DFT results

Y2Ti3B2 in Pmmn was studied in r2SCAN meta-GGA, where its mass density equals 4.73 g/cm3, its decomposition energy ΔE_d (compound minus competing phases) equals 98 meV/atom, its cohesive energy (E_coh) equals 5.37 eV per atom and its Fermi-level density of states equals 0.85 per eV per atom.
In the lab, Cu2Sb (P4/nmm) shows a density of 8.339 g/cm³. Within r2SCAN+rVV10, cuprostibite (Cu2Sb) is found to have a mass density of 8.66 g/cm3, a cohesive energy (E_coh) of 3.66 eV per atom and a Fermi-level density of states of 0.264 per eV per atom.
Measurements on I2Sr (Pbca) find a density of 4.41 g/cm³ and a cohesive energy of 234.3 kcal/mol, or 3.387 eV per atom (298 K). Within r2SCAN meta-GGA, I2Sr in #61 is found to have a mass density of 4.43 g/cm3, a decomposition energy ΔE_d (compound minus competing phases) of 9 meV/atom and a cohesive energy (E_coh) of 3.38 eV per atom.
Within r2SCAN+U+rVV10, O20Pb7Ti3 in #65 is found to have a mass density of 8.29 g/cm3 and a Fermi-level density of states of 0.028 per eV per atom.